DFT results

* hexagonal SnV in P6/mmm, (10-11) surface plane, 7.6 Å film: DFT-LDA (remark: doubtful: it includes the strain energy of another functional's geometry) surface energy σ 1.89 J m-2
* monoclinic NaSO2Br in P21/m, (010) surface plane, 5.5 Å film: HSE06 hybrid DFT (remark: doubtful: it includes the strain energy of another functional's geometry) surface energy σ 0.06 J m-2